{"compound": "hexagonal thallium(I) orthoborate", "space_group": "No. 176", "method": "r²SCAN", "mh* along the heaviest direction [m_e]": 1.37, "vertical energy spacing from the valence band edge to the next band below [eV]": 1.22, "minimum energy separation to the next conduction band for states near the CBM [eV]": 0.17, "closest approach in energy of the top valence band to the next lower band around the VBM [eV]": 0.94}
{"compound": "trigonal SrMg2N2 (strontium magnesium nitride)", "space_group": "No. 164", "method": "r²SCAN", "mh* along the heaviest direction [m_e]": 1.35, "vertical energy spacing from the valence band edge to the next band below [eV]": 0.01, "minimum energy separation to the next conduction band for states near the CBM [eV]": 2.13, "closest approach in energy of the top valence band to the next lower band around the VBM [eV]": 0.00, "energy of the lowest opposite-spin conduction state above the conduction band minimum [eV]": 0.00, "abs(Ev↑ − Ev↓) [eV]": 0.00}
{"compound": "CuBS2", "space_group": "I-42d", "method": "r²SCAN+rVV10", "mh* along the heaviest direction [m_e]": 0.98, "vertical energy spacing from the valence band edge to the next band below [eV]": 0.27, "minimum energy separation to the next conduction band for states near the CBM [eV]": 1.15, "closest approach in energy of the top valence band to the next lower band around the VBM [eV]": 0.23, "limited electron density-of-states effective mass [m_e]": 0.47}
{"compound": "cubic Ba2CdO6Te", "space_group": "No. 225", "method": "r²SCAN", "mh* along the heaviest direction [m_e]": 2.50, "vertical energy spacing from the valence band edge to the next band below [eV]": 0.00, "minimum vertical separation between the two lowest conduction bands near the CBM [eV]": 3.56, "closest approach in energy of the top valence band to the next lower band around the VBM [eV]": 0.00, "energy of the lowest opposite-spin conduction state above the conduction band minimum [eV]": 0.00, "abs(Ev↑ − Ev↓) [eV]": 0.00}
{"compound": "tetragonal CdO7Si2Sr2", "space_group": "No. 113", "method": "r²SCAN", "mh* along the heaviest direction [m_e]": 8.12, "vertical energy spacing from the valence band edge to the next band below [eV]": 0.11, "minimum energy separation to the next conduction band for states near the CBM [eV]": 1.94, "closest approach in energy of the top valence band to the next lower band around the VBM [eV]": 0.00, "energy of the lowest opposite-spin conduction state above the conduction band minimum [eV]": 0.00, "abs(Ev↑ − Ev↓) [eV]": 0.00}
{"compound": "orthorhombic BiBr2O2Y", "space_group": "No. 51", "method": "r²SCAN+rVV10", "mh* along the heaviest direction [m_e]": 4.23, "vertical energy spacing from the valence band edge to the next band below [eV]": 0.14, "minimum energy separation to the next conduction band for states near the CBM [eV]": 0.08, "closest approach in energy of the top valence band to the next lower band around the VBM [eV]": 0.00, "max(⟨me*⟩, ⟨mh*⟩) [m_e]": 1.08, "average effective mass m* of the heavier charge carrier relative to that of the lighter one": 1.74}
{"compound": "wurtzite-derived zinc titanium nitride", "method": "r²SCAN", "mh* along the heaviest direction [m_e]": 9.06, "vertical energy spacing from the valence band edge to the next band below [eV]": 0.08, "minimum energy separation to the next conduction band for states near the CBM [eV]": 0.17, "closest approach in energy of the top valence band to the next lower band around the VBM [eV]": 0.00, "max(⟨me*⟩, ⟨mh*⟩) [m_e]": 1.66, "average effective mass m* of the heavier charge carrier relative to that of the lighter one": 1.47}
{"compound": "InGa2AsP2", "space_group": "C2", "method": "r²SCAN+rVV10", "mh* along the heaviest direction [m_e]": 0.55, "vertical energy spacing from the valence band edge to the next band below [eV]": 0.01, "minimum energy separation to the next conduction band for states near the CBM [eV]": 0.37, "closest approach in energy of the top valence band to the next lower band around the VBM [eV]": 0.00, "energy of the lowest opposite-spin conduction state above the conduction band minimum [eV]": 0.00, "abs(Ev↑ − Ev↓) [eV]": 0.00}
{"compound": "trigonal BrCuHf2Se4", "space_group": "No. 164", "method": "a calculation of effective masses (r²SCAN on HSE06+D3's structure, without spin-orbit coupling)", "mh* along the heaviest direction [m_e]": 9.67, "vertical energy spacing from the valence band edge to the next band below [eV]": 0.07, "minimum energy separation to the next conduction band for states near the CBM [eV]": 0.04, "closest approach in energy of the top valence band to the next lower band around the VBM [eV]": 0.00}
{"compound": "rhombohedral TlYSe2 (thallium yttrium selenide)", "space_group": "No. 160", "method": "r²SCAN+rVV10", "mh* along the heaviest direction [m_e]": 0.49, "vertical energy spacing from the valence band edge to the next band below [eV]": 0.88, "minimum energy separation to the next conduction band for states near the CBM [eV]": 0.67, "closest approach in energy of the top valence band to the next lower band around the VBM [eV]": 0.79, "energy of the lowest opposite-spin conduction state above the conduction band minimum [eV]": 0.00, "abs(Ev↑ − Ev↓) [eV]": 0.00}
{"compound": "monoclinic Li4CuCl5 (lithium copper chloride)", "space_group": "No. 15", "method": "r²SCAN+rVV10", "remark": "or more", "mh* along the heaviest direction [m_e]": 50}
{"compound": "hexagonal silicon arsenide", "space_group": "No. 194", "method": "r²SCAN+rVV10", "mh* along the heaviest direction [m_e]": 0.955, "vertical energy spacing from the valence band edge to the next band below [eV]": 1.17, "max(⟨me*⟩, ⟨mh*⟩) [m_e]": 0.33, "electron vs. hole anisotropy contrast": 21.2}
{"compound": "tsumgallite (gallium oxyhydroxide)", "method": "r²SCAN", "remark": "or more", "mh* along the heaviest direction [m_e]": 50}
{"compound": "WTe2", "space_group": "P-6m2", "method": "r²SCAN", "mh* along the heaviest direction [m_e]": 3.28, "vertical energy spacing from the valence band edge to the next band below [eV]": 2.51, "minimum energy separation to the next conduction band for states near the CBM [eV]": 0.78, "closest approach in energy of the top valence band to the next lower band around the VBM [eV]": 1.75, "r²SCAN mean in-plane hole mass [m_e]": 0.49}
{"compound": "cubic K2CoInH6 (potassium cobalt indium hydride)", "space_group": "No. 225", "method": "r²SCAN", "mh* along the heaviest direction [m_e]": 0.20, "vertical energy spacing from the valence band edge to the next band below [eV]": 0.75, "minimum energy separation to the next conduction band for states near the CBM [eV]": 0.00, "closest approach in energy of the top valence band to the next lower band around the VBM [eV]": 0.65, "Nv*K* (electrons)": 54.9}
{"compound": "cubic strontium germanate", "space_group": "No. 221", "method": "r²SCAN", "mh* along the heaviest direction [m_e]": 1.72, "vertical energy spacing from the valence band edge to the next band below [eV]": 0.00, "minimum vertical separation between the two lowest conduction bands near the CBM [eV]": 5.00, "closest approach in energy of the top valence band to the next lower band around the VBM [eV]": 0.00}